DFT results

With r²SCAN+rVV10, we obtain for SiH4 on α-cristobalite SiO2(101) with 4.9 OCH3/nm² (coverage 0.61 per nm², intact) a shortest nonbonded Si···O distance between adsorbate Si and surface O of 3.23 angstrom and a maximum change in Si–H bond length upon adsorption of 0.007 angstrom.